Task: estimate the ωB97X-V result for the product complex of the gas-phase ligand exchange NiH(tmeda)Cl + SiH4 → NiH2(tmeda) + SiH3Cl (triplet; tmeda: tetramethylethylenediamine).
Answer: Ni-Si distance (additional bond between the two reactants) 2.59 Å, Ni-Si Mayer bond order (additional bond between the two reactants) 0.35, Ni-H distance (additional bond between the two reactants) 1.84 Å, Ni-H Mayer bond order (additional bond between the two reactants) 0.22, total Hirshfeld charge on the first reactant's atoms 0.11 e and net spin population on the first reactant's atoms 1.88